{"compound": "hafnium dioxide", "system": "O primary knock-on atom (PKA), monoclinic baddeleyite, a < b < c, β = 99°, 3-fold coordinated by Hf, 192-atom cell at 0 K, recoil about 3° off [-100] and 59° from the nearest bond direction, path passing 1.0 Å from the Hf atom 3.4 Å ahead, single trajectory at 42.8 eV recoil energy", "method": "r2SCAN molecular dynamics", "number of vacant Hf sites left": 0.00, "number of vacant O sites left": 1, "number of atoms left out of place (interstitial, shifted or on another element's site)": 2, "number of atoms that took a like atom's site": 2, "final distance of the struck atom from its site [Å]": 2.1}